First-principles data

A-site-ordered perovskite LaCu3Ru4O12, neutral copper-site vacancy, copper-rich environment by r2SCAN => defect formation energy 1.03 eV
CrB-type YGe, neutral yttrium-site vacancy, yttrium-rich environment by r2SCAN => defect formation energy 3.19 eV
α-silver orthovanadate, neutral vanadium-site vacancy, vanadium-rich environment by r2SCAN => defect formation energy 11.96 eV
tetragonal Ti5Se4 in I4/m, neutral titanium-site vacancy, Wyck. 8h, x/a = 0.31, y/b = 0.38, z/c = 0, Ti-rich chemical potentials by r2SCAN => defect formation energy 1.16 eV
weberite-type La3TaO7 in Cmcm, neutral La vacancy, site 8g at 0.23 0.3 0.25, La-rich by r2SCAN => defect formation energy 12.31 eV
B-type aluminum metaphosphate, neutral phosphorus-site vacancy, Wyckoff position 4e at (0.42, 0.61, 0.21), P-rich limit by r2SCAN => defect formation energy 10.76 eV
rhombohedral La6BiO12 in R-3, neutral oxygen-site vacancy, 18f (0.04, 0.23, 0.4), under oxygen-rich growth conditions by r2SCAN => defect formation energy -0.24 eV
hexagonal Sc2Fe3Si in P63/mmc, neutral silicon-site vacancy, silicon-rich environment by r2SCAN => defect formation energy 4.13 eV
triclinic MnV2TeO7 in P-1, neutral oxygen-site vacancy, Wyckoff 2i, x = 0.29, y = 0.73, z = 0.94, oxygen-rich growth by r2SCAN+U => defect formation energy 3.22 eV
LaNi2P2 in I4/mmm, neutral P vacancy, P-rich by r2SCAN => defect formation energy 2.52 eV
orthorhombic Nb4Cr2Si5 in Ibam, neutral silicon-site vacancy, under Si-rich conditions, 8j site with fractional coordinates 0.08, 0.57, 0 by r2SCAN => defect formation energy 2.01 eV
CdZn7Se8 in F-43m, neutral Zn vacancy, site 24g at 0.0 0.25 0.25, Zn-rich by r2SCAN => defect formation energy 3.70 eV
Y2WO6 in P212121, neutral O vacancy, site 4a at 0.24 0.32 0.02, O-rich by r2SCAN => defect formation energy 5.23 eV
β-NiGa, neutral gallium-site vacancy, gallium-rich environment by r2SCAN (remark: ends as Ni on Ga's site beside a vacancy of Ni) => defect formation energy 0.63 eV
SrGe(PO4)2 in C2/m, neutral Sr vacancy, Sr-rich by r2SCAN => defect formation energy 12.00 eV
orthorhombic ScCoB4 in Pbam, neutral scandium-site vacancy, scandium-rich environment by r2SCAN => defect formation energy 4.67 eV
In2Si2O7 in C2/m, neutral In vacancy, In-rich by r2SCAN => defect formation energy 10.68 eV
orthorhombic YCo2In in Pmma, neutral indium-site vacancy, indium-rich environment by r2SCAN => defect formation energy 1.74 eV
Ga7S10 in R32, neutral S vacancy, site 9e at 0.18 0 0.5, S-rich by r2SCAN => defect formation energy 1.70 eV
cubic AlTi7N8 in Fm-3m, neutral nitrogen-site vacancy, N-rich growth conditions, 8c site at fractional coordinates (0.25, 0.25, 0.25) by r2SCAN => defect formation energy 2.98 eV
Zn2SiO4 in I-42d, neutral Si vacancy, Si-rich by r2SCAN => defect formation energy 13.91 eV
cubic BaPdSi in P213, neutral barium-site vacancy, barium-rich environment by r2SCAN => defect formation energy 3.33 eV
tetragonal ordered Hg0.25Cd0.75Te in P-4m2, neutral tellurium-site vacancy, 2g site at (0, 0.5, 0.13), under Te-rich conditions by r2SCAN+rVV10 => defect formation energy 1.83 eV
orthorhombic LaNiC2 (lanthanum nickel carbide) in Amm2, neutral carbon-site vacancy, carbon-rich environment by r2SCAN => defect formation energy 1.66 eV
orthorhombic Cu2HgSiSe4 in Pmn21, neutral selenium-site vacancy, lattice site 2a (0 0.65 0.41), μ_Se at the Se-rich limit by r2SCAN (remark: ends as Hg on Se's site beside a vacancy of Hg) => defect formation energy 1.83 eV
cubic In3S4 in Fd-3m, neutral indium-site vacancy, lattice site 8a (0.12 0.12 0.12), μ_In at the In-rich limit by r2SCAN (remark: Another defect let the crystal relax to a form that is 10 meV per atom lower, so the crystal may be unstable, though in a metal so small a gain may come from the sampling of k-points) => defect formation energy -1.08 eV
orthorhombic V2B3 in Cmcm, neutral boron-site vacancy, B-rich growth conditions, 4c site at fractional coordinates (0, 0.48, 0.25) by r2SCAN => defect formation energy 1.23 eV
fluorite-type cobalt disilicide, neutral silicon-site vacancy, silicon-rich environment by r2SCAN => defect formation energy 2.35 eV
tetragonal FeCuSb in P4/nmm, neutral iron-site vacancy, iron-rich environment by r2SCAN => defect formation energy 0.57 eV
La3CoAlS7 in P63, neutral S vacancy, site 6c at 0.1 0.58 0.28, S-rich by r2SCAN => defect formation energy 1.78 eV
orthorhombic Ca2Rh5B4 in Fmmm, neutral calcium-site vacancy, calcium-rich environment by r2SCAN => defect formation energy 3.52 eV
orthorhombic LaPtGa in Pnma, neutral platinum-site vacancy, platinum-rich environment by r2SCAN => defect formation energy 2.87 eV